{"compound": "Ga4InAgTe4Se4", "space_group": "No. 111", "method": "r²SCAN+D4", "mean electron effective mass [electron masses]": 0.13}
{"compound": "ZnC4H4Se3S", "space_group": "No. 1", "method": "DFT (r2SCAN)", "volume [Å³ per atom]": 18.3}